We ran r2SCAN on gamma-sodium aluminum dioxide and found that its mean Na on-site force constant is 64 N/m, its mean Al on-site force constant is 468 N/m and its mean O on-site force constant is 271 N/m.

When CsKC4N6 (C2/c) is calculated with r2SCAN, the mean Cs on-site force constant is 28 N/m, the mean K on-site force constant is 32 N/m, the mean C on-site force constant is 921 N/m and the mean N on-site force constant is 597 N/m.

We ran r2SCAN+rVV10 on shcherbinaite (divanadium pentoxide) and found that its mean V on-site force constant is 622 N/m and its mean O on-site force constant is 269 N/m.

We ran r2SCAN on potassium dibromotetranitroplatinate(IV) (P21/c) and found that its mean K on-site force constant is 29 N/m, its mean Pt on-site force constant is 484 N/m, its mean N on-site force constant is 788 N/m, its mean Br on-site force constant is 85 N/m and its mean O on-site force constant is 398 N/m.

When PrPtAl (Pnma) is calculated with r2SCAN, the mean Pr on-site force constant is 109 N/m, the mean Pt on-site force constant is 95 N/m and the mean Al on-site force constant is 93 N/m.

We ran r2SCAN+U on Sr2FeAl3O8 (P21) and found that its mean Sr on-site force constant is 103 N/m, its mean Fe on-site force constant is 383 N/m, its mean Al on-site force constant is 460 N/m and its mean O on-site force constant is 253 N/m.

When huntite-type erbium aluminium borate is calculated with r2SCAN, the mean Er on-site force constant is 212 N/m, the mean Al on-site force constant is 323 N/m, the mean B on-site force constant is 647 N/m and the mean O on-site force constant is 383 N/m.

When BaMnGaF7 (C2/c) is calculated with r2SCAN+U, the mean Ba on-site force constant is 90 N/m, the mean Mn on-site force constant is 148 N/m, the mean Ga on-site force constant is 383 N/m and the mean F on-site force constant is 114 N/m.

When LaNiB3O7 (Cmme) is calculated with r2SCAN+U, the mean La on-site force constant is 175 N/m, the mean Ni on-site force constant is 249 N/m, the mean B on-site force constant is 481 N/m and the mean O on-site force constant is 354 N/m.

When Ir2S3 (R-3c) is calculated with r2SCAN, the mean Ir on-site force constant is 329 N/m and the mean S on-site force constant is 253 N/m.

When NiSi2 (Fm-3m) is calculated with r2SCAN, the mean Ni on-site force constant is 201 N/m and the mean Si on-site force constant is 171 N/m.

We ran r2SCAN+rVV10 on Ca4Bi2Te (I-42d) and found that its mean Ca on-site force constant is 58 N/m, its mean Bi on-site force constant is 80 N/m and its mean Te on-site force constant is 59 N/m.

We ran r2SCAN+rVV10 on bismuthyl nitrate (Pcca) and found that its mean Bi on-site force constant is 168 N/m, its mean N on-site force constant is 897 N/m and its mean O on-site force constant is 309 N/m.

When AgCd2GaS4 (Pmn21) is calculated with r2SCAN, the mean Ag on-site force constant is 42 N/m, the mean Cd on-site force constant is 94 N/m, the mean Ga on-site force constant is 180 N/m and the mean S on-site force constant is 136 N/m.

We ran r2SCAN on α-PbO2-type zinc(II) fluoride and found that its mean Zn on-site force constant is 173 N/m and its mean F on-site force constant is 111 N/m.

We ran r2SCAN+rVV10 on C8H6O2N2S4 (P-1) and found that its mean C on-site force constant is 727 N/m, its mean H on-site force constant is 230 N/m, its mean O on-site force constant is 457 N/m, its mean N on-site force constant is 730 N/m and its mean S on-site force constant is 266 N/m.

When half-Heusler MgCuSb is calculated with r2SCAN, the mean Mg on-site force constant is 65 N/m, the mean Cu on-site force constant is 87 N/m and the mean Sb on-site force constant is 122 N/m.

When MgScMoO4 (Imma) is calculated with r2SCAN+U, the mean Mg on-site force constant is 172 N/m, the mean Sc on-site force constant is 261 N/m, the mean Mo on-site force constant is 364 N/m and the mean O on-site force constant is 201 N/m.

When KH3PO3F (P21/c) is calculated with r2SCAN, the mean K on-site force constant is 41 N/m, the mean H on-site force constant is 161 N/m, the mean P on-site force constant is 996 N/m, the mean O on-site force constant is 379 N/m and the mean F on-site force constant is 177 N/m.

We ran r2SCAN on Mn3Ge (Pmmn) and found that its mean Mn on-site force constant is 112 N/m and its mean Ge on-site force constant is 128 N/m.

We ran r2SCAN+U on Zn2VO4 (Imma) and found that its mean Zn on-site force constant is 156 N/m, its mean V on-site force constant is 315 N/m and its mean O on-site force constant is 202 N/m.

When Rb3CuO2 (P21/c) is calculated with r2SCAN, the mean Rb on-site force constant is 40 N/m, the mean Cu on-site force constant is 212 N/m and the mean O on-site force constant is 123 N/m.

We ran r2SCAN on copper chromium diselenide (R3m) and found that its mean Cu on-site force constant is 66 N/m, its mean Cr on-site force constant is 148 N/m and its mean Se on-site force constant is 134 N/m.

When Sm2MgIrO6 (P21/c) is calculated with r2SCAN, the mean Sm on-site force constant is 193 N/m, the mean Mg on-site force constant is 185 N/m, the mean Ir on-site force constant is 620 N/m and the mean O on-site force constant is 190 N/m.

When LaCu3Co4O12 (Im-3) is calculated with r2SCAN+U, the mean La on-site force constant is 267 N/m, the mean Cu on-site force constant is 384 N/m, the mean Co on-site force constant is 407 N/m and the mean O on-site force constant is 258 N/m.

We ran r2SCAN on Nd3FeGaS7 (P63) and found that its mean Nd on-site force constant is 118 N/m, its mean Fe on-site force constant is 65 N/m, its mean Ga on-site force constant is 194 N/m and its mean S on-site force constant is 116 N/m.

When beta-PrZnPO (R-3m) is calculated with r2SCAN, the mean Pr on-site force constant is 186 N/m, the mean Zn on-site force constant is 86 N/m, the mean P on-site force constant is 143 N/m and the mean O on-site force constant is 140 N/m.

We ran r2SCAN on Y2BeO4 (Pnma) and found that its mean Y on-site force constant is 243 N/m, its mean Be on-site force constant is 309 N/m and its mean O on-site force constant is 208 N/m.

When Cu2HgSnTe3S (Cm) is calculated with r2SCAN+rVV10, the mean Cu on-site force constant is 64 N/m, the mean Hg on-site force constant is 63 N/m, the mean Sn on-site force constant is 151 N/m, the mean Te on-site force constant is 117 N/m and the mean S on-site force constant is 124 N/m.

We ran r2SCAN on phosgenite (lead carbonate chloride) and found that its mean Pb on-site force constant is 75 N/m, its mean C on-site force constant is 854 N/m, its mean O on-site force constant is 371 N/m and its mean Cl on-site force constant is 33 N/m.

When cadmium pyrotantalate (Fd-3m) is calculated with r2SCAN, the mean Cd on-site force constant is 93 N/m, the mean Ta on-site force constant is 469 N/m and the mean O on-site force constant is 210 N/m.

When RuTa2O7F (Cmmm) is calculated with r2SCAN, the mean Ru on-site force constant is 490 N/m, the mean Ta on-site force constant is 470 N/m, the mean O on-site force constant is 244 N/m and the mean F on-site force constant is 142 N/m.